{"formula": "trigonal ScAcTeO₆", "sg": "P312", "xc": "r²SCAN shifted to the HSE06 gap", "n_∞": 1.86, "high-frequency relative permittivity": 3.46, "real part of the complex refractive index at 589 nm": 1.89, "Δn(λ → ∞)": 0.043, "Δn at 589 nm": 0.047, "reciprocal dispersive power": 45}